DFT results

Al₃Ga₃PtPd₃La₂ (space group #156); PET-MAD-S 1.6 (machine-learned potential); volume: 18.4 Å³/atom
CsKH2F4 (space group I422); DFT-PBE; hole mass (harmonic mean over directions): 2.987 m_e
V2NbTa2C5 (space group Immm), (001) surface, 7.7 Å film; revPBE (remark: doubtful: it includes the strain energy of another functional's geometry); surface energy: 3.36 J/m2
B3 MgO, (110) facet, thickness t = 11.4 Å; DFT (r2SCAN); electron affinity: 2.21 eV; vs expt.: MgO (Fm-3m): electron affinity 1 eV
KNaNb₂O₆ (potassium sodium niobium oxide) (space group #146); DFT-PBE; volume: 13.1 Å³/atom
φ-In₂Ag (space group #140), neutral In-on-Ag antisite, in the silver-rich limit, using a cell of 24 atoms; DFT (r2SCAN) (remark: doubtful: it includes the strain energy of another functional's geometry); formation energy: 0.26 eV
Sc₆InN₇ (scandium indium nitride) (space group #12), neutral In-on-Sc antisite (site 3 of 3), relative to the pure elements, supercell of 28 atoms; SevenNet-l3i5 (machine-learned potential); formation energy: 4.68 eV
B2 AuMg (space group #221); PBE+D3; density of states within about 0.2 eV of the Fermi level: 0.270 states/eV per atom; mean Fermi velocity: 12.98 10⁵ m/s
ScAlIn2O6 (space group R3); SevenNet-l3i5+D3(BJ) (machine-learned potential); formation energy: -2.45 eV/atom
YTeF (space group #129); PBE0@PBE; theoretical smallest direct gap: 1.920 eV
Sb₂OS₂ (space group #12), 2D sheet, 1 monolayer; SCAN; electron affinity: 3.38 eV
Ga₂NP (space group #31), (100) facet, thickness t = 3.5 Å; PBE+D4 (remark: doubtful: it includes the strain energy of another functional's geometry); surface energy: 0.76 J/m2
HfZrO₄ (hafnium zirconium oxide) (space group #4); HSE06@PBE; theoretical smallest direct gap: 5.776 eV
Ti2C (space group Fd-3m); DFT-PBE; lattice constant a: 8.634 Å; density: 4.448 g/cm³; mean distance to the nearest neighbour: 2.108 Å; shortest distance between two atoms: 2.108 Å; vs expt.: a = 8.6 Å (ordered carbon vacancies, 33 at.% C)
ZrC (zirconium carbide), (001) slab, ≈12-Å-thick layer; DFT-PBEsol; density of states within about 0.2 eV of the Fermi level: 0.170 states/eV per atom
AgAl5 (space group C2/m), (100) surface, 14.0 Å film; WC; density of states within about 0.2 eV of the Fermi level: 0.388 states/eV per atom
Ga₄AlP₅ (gallium aluminum phosphide) (space group #44), (010) facet, thickness t = 9.7 Å; DFT-PBE; surface energy: 0.75 J/m2
Ca₃PbF₈ (calcium lead fluoride) (space group #221), Cl dopant on a F site, 1 of 16 replaced; DFT-PBE; substitution energy: 3.16 eV
intermetallic Ru₂IrCo (space group #139); SevenNet-l3i5 (machine-learned potential); shear modulus (Hill average): 91.56 GPa; Young's modulus (Hill average): 248.6 GPa; elastic constant C11: 358.0 GPa; elastic constant C12: 261.7 GPa; elastic constant C13: 251.2 GPa; elastic constant C33: 368.4 GPa
W2MoGe2Si4 (space group Cm), neutral W vacancy (next to 5 Ge and 5 Si), 27-atom cell; DFT-PBE; mean outward shift of the defect site's first shell of neighbours: -0.051 Å; largest shift of a host atom: 0.129 Å
TiSi (space group Cmmm), Nb substituting for Ti, 25% Nb; PW91; density of states within about 0.4 eV of the Fermi level: 0.580 states/eV per atom
Na2ZnBr4 (space group Pnma), neutral Na vacancy (site 2 of 2), 28-atom cell, from the pure elements; PBEsol+D3 (remark: doubtful: it includes the strain energy of another functional's geometry); formation energy: 4.66 eV
Mg3ZnO4 (space group Pm-3m), In substituting for Zn, 1 in 4; DFT-PBE; substitution energy: 2.25 eV
SnGeSSe (space group R3m), (11-20) surface, 6.0 Å film; r2SCAN+rVV10; ionization energy: 5.10 eV